DFT results

OsSi2 (Cmce) by an optimally tuned hybrid (PBE-based, with a spin-orbit correction) -> offset of the lowest direct gap above the band gap, calculated with the optimally tuned hybrid 0.16 eV
ZnIn<sub>2</sub>Te<sub>4</sub> (I-4) by an optimally tuned hybrid (PBE-based, with a spin-orbit correction) -> offset of the lowest direct gap above the band gap, calculated with the optimally tuned hybrid 0.00 eV
PbTiO<sub>4</sub> (I4<sub>1</sub>md), permittivity: HSE06 by an optimally tuned hybrid (PBE-based, from HSE06's permittivity, with a spin-orbit correction) -> offset of the lowest direct gap above the band gap, calculated with the optimally tuned hybrid 0.00 eV
Cs<sub>2</sub>AgNbS<sub>4</sub> (Fddd) by an optimally tuned hybrid (PBE-based, with a spin-orbit correction) -> offset of the lowest direct gap above the band gap, calculated with the optimally tuned hybrid 0.09 eV
Cd<sub>2</sub>B<sub>2</sub>O<sub>5</sub> (P-1) by an optimally tuned hybrid (PBE-based, with a spin-orbit correction) -> offset of the lowest direct gap above the band gap, calculated with the optimally tuned hybrid 0.02 eV
KTiIO<sub>6</sub> (P312) by an optimally tuned hybrid (PBE-based, with a spin-orbit correction) -> offset of the lowest direct gap above the band gap, calculated with the optimally tuned hybrid 0.22 eV
Cu<sub>2</sub>HfSe<sub>3</sub> (C2/m) by an optimally tuned hybrid (PBE-based, with a spin-orbit correction) -> offset of the lowest direct gap above the band gap, calculated with the optimally tuned hybrid 0.26 eV
BaCaGa4O8 (Imm2) by an optimally tuned hybrid (PBE-based, with a spin-orbit correction) -> offset of the lowest direct gap above the band gap, calculated with the optimally tuned hybrid 0.00 eV
Li<sub>5</sub>SbO<sub>5</sub> (C2/m) by an optimally tuned hybrid (PBE-based, with a spin-orbit correction) -> offset of the lowest direct gap above the band gap, calculated with the optimally tuned hybrid 0.39 eV
BSe (R-3m) by an optimally tuned hybrid (PBE-based, with a spin-orbit correction) -> offset of the lowest direct gap above the band gap, calculated with the optimally tuned hybrid 1.47 eV
Sr2Hf3O8 (C2/m) by an optimally tuned hybrid (PBE-based, with a spin-orbit correction) -> offset of the lowest direct gap above the band gap, calculated with the optimally tuned hybrid 0.17 eV
Sr3Sc4O9 (R3) by an optimally tuned hybrid (PBE-based, with a spin-orbit correction) -> offset of the lowest direct gap above the band gap, calculated with the optimally tuned hybrid 0.04 eV